{"formula": "ZnNi4Ca2P3", "sg": "P-4m2, tetragonal", "case": "neutral P antisite on the Ni site (site 1 of 3), cell size N_atoms = 30", "xc": "HISS", "density of electronic states g(E) within roughly 0.4 eV on either side of the Fermi level [states/eV per atom]": 0.265}
{"formula": "InZnSr6", "sg": "C2/m, monoclinic", "xc": "BEEF-vdW", "remark": "doubtful: the average over energy may be far from the value at the Fermi level itself, and can even change the other way", "density of electronic states g(E) within roughly 0.4 eV on either side of the Fermi level [states/eV per atom]": 0.969}
{"formula": "Al3MgBa2Ge4", "sg": "C222, orthorhombic", "xc": "DFT (LDA)", "density of electronic states g(E) within roughly 0.4 eV on either side of the Fermi level [states/eV per atom]": 0.300}
{"formula": "Co2Ge", "sg": "P4/nmm, tetragonal", "case": "neutral interstitial B, cell size N_atoms = 24", "xc": "DFT-r2SCAN", "density of electronic states g(E) within roughly 0.4 eV on either side of the Fermi level [states/eV per atom]": 0.754, "spin polarization near EF [%]": -45.58, "net spin magnetisation per cell [μ_B]": 14.91, "highest spin magnetic moment among all atomic sites [μ_B]": 1.655}
{"formula": "ZnAgMg2Ba", "sg": "I4mm, tetragonal", "case": "Au at the Ag position, sublattice concentration 1/9", "xc": "r2SCAN+SOC", "density of electronic states g(E) within roughly 0.4 eV on either side of the Fermi level [states/eV per atom]": 0.628}
{"formula": "PdPt4Rh3", "sg": "C2/m, monoclinic", "xc": "OFR2", "density of electronic states g(E) within roughly 0.4 eV on either side of the Fermi level [states/eV per atom]": 1.609}
{"formula": "infinite-layer NiLaO2", "case": "Pd at the Ni position, sublattice concentration 1/8", "xc": "DFT-HSE06", "density of electronic states g(E) within roughly 0.4 eV on either side of the Fermi level [states/eV per atom]": 0.048, "net spin magnetisation per cell [μ_B]": 0.016, "highest spin magnetic moment among all atomic sites [μ_B]": 1.048}
{"formula": "ZnNiY2", "sg": "Fm-3m, cubic", "case": "Pt at the Ni position, sublattice concentration 1/8", "xc": "HSE12s", "density of electronic states g(E) within roughly 0.4 eV on either side of the Fermi level [states/eV per atom]": 0.557}
{"formula": "RuZr4", "sg": "P-1, triclinic", "xc": "DFT (LDA)", "density of electronic states g(E) within roughly 0.4 eV on either side of the Fermi level [states/eV per atom]": 1.114}
{"formula": "SnGe6", "sg": "R-3m", "xc": "GFN1-xTB (tight binding)", "density of electronic states g(E) within roughly 0.4 eV on either side of the Fermi level [states/eV per atom]": 0.086}
{"formula": "MoZr2N3", "sg": "P21/m", "xc": "rev-vdW-DF2", "density of electronic states g(E) within roughly 0.4 eV on either side of the Fermi level [states/eV per atom]": 0.370}
{"formula": "Cu6Y6Te2Se", "sg": "P-62m, hexagonal", "xc": "DFT (LDA)", "density of electronic states g(E) within roughly 0.4 eV on either side of the Fermi level [states/eV per atom]": 0.642}
{"formula": "CaYSe2", "sg": "P4/mmm", "xc": "HISS", "density of electronic states g(E) within roughly 0.4 eV on either side of the Fermi level [states/eV per atom]": 0.259, "GH [GPa]": 44.81, "VRH Young's modulus [GPa]": 110.7, "c11 [GPa]": 124.7, "c12 [GPa]": 66.84, "c13 [GPa]": 19.97}
{"formula": "Sn5GaAu4Pt2", "sg": "P1, triclinic", "case": "dopants far apart", "xc": "HSEsol", "density of electronic states g(E) within roughly 0.4 eV on either side of the Fermi level [states/eV per atom]": 0.308}
{"formula": "GaAu3Mg4", "sg": "P4/mmm, tetragonal", "case": "neutral vacancy on the Mg sublattice (8-fold site), cell size N_atoms = 32", "xc": "rMS-RPBEl", "remark": "doubtful", "density of electronic states g(E) within roughly 0.4 eV on either side of the Fermi level [states/eV per atom]": 0.283}
{"formula": "CuZn2GaSe4", "sg": "R3m", "case": "neutral Zn-on-Cu antisite, 32-atom cell", "xc": "DFT-PBEsol", "density of electronic states g(E) within roughly 0.4 eV on either side of the Fermi level [states/eV per atom]": 0.206}
{"formula": "Al2Ti5CN2", "sg": "R-3m, rhombohedral", "xc": "HSE03", "density of electronic states g(E) within roughly 0.4 eV on either side of the Fermi level [states/eV per atom]": 0.371}
{"formula": "TiTa4C5", "sg": "R-3m, rhombohedral", "case": "P at the C position (site 2 of 3), sublattice concentration 1/20", "xc": "HSE12s", "density of electronic states g(E) within roughly 0.4 eV on either side of the Fermi level [states/eV per atom]": 0.249}
{"formula": "Sn2Ir2Ba", "sg": "Cmme, orthorhombic", "case": "Ge at the Sn position (4-fold site), sublattice concentration 1/12", "xc": "DFT-HSE06", "density of electronic states g(E) within roughly 0.4 eV on either side of the Fermi level [states/eV per atom]": 0.441}
{"formula": "La6P5S", "sg": "C2/m, monoclinic", "case": "Hf at the La position (site 2 of 2), sublattice concentration 1/18", "xc": "SG4", "remark": "doubtful", "density of electronic states g(E) within roughly 0.4 eV on either side of the Fermi level [states/eV per atom]": 0.253}
{"formula": "Hf2CoCu", "sg": "P4/mmm", "xc": "MS-PBEl", "remark": "doubtful: the cells may be in different spin or electronic states, so their differences needn't come from the stated change", "density of electronic states g(E) within roughly 0.4 eV on either side of the Fermi level [states/eV per atom]": 0.735}
{"formula": "AlCu3S4", "sg": "I-42m, tetragonal", "case": "Te at the S position, sublattice concentration 1/16", "xc": "TM", "density of electronic states g(E) within roughly 0.4 eV on either side of the Fermi level [states/eV per atom]": 0.620}
{"formula": "Ca3YPt4", "sg": "I4/mmm", "case": "neutral Ca-on-Y antisite, 32-atom cell", "xc": "DFT-HSE06", "density of electronic states g(E) within roughly 0.4 eV on either side of the Fermi level [states/eV per atom]": 0.217}
{"formula": "Mg2EuSi2", "sg": "Fmmm, orthorhombic", "xc": "DFT-r2SCAN", "density of electronic states g(E) within roughly 0.4 eV on either side of the Fermi level [states/eV per atom]": 0.785, "spin polarization near EF [%]": 73.60, "highest spin magnetic moment among all atomic sites [μ_B]": 6.519}